r2SCAN predicts that a Sn_Se center in 2Ha-TaSe2 (1-in-16 replacement) (remark: doubtful: it includes the strain energy of another functional's geometry) has a substitution energy of 2.60 eV.
PBEsol gives a P_S center in ordered CdS0.25Se0.75 [Pmm2] (1-in-4 replacement) a substitution energy of 2.15 eV.
HSE06 predicts that Re substituting for Ga in InGaZnO4 [R3m] (1 in 4) (remark: doubtful: it includes the strain energy of another functional's geometry) has a substitution energy of 4.29 eV.
r2SCAN predicts that Zn substituting for Ag in AgCuCdGeSe4 [I-4] (1 in 4) has a substitution energy of -0.27 eV.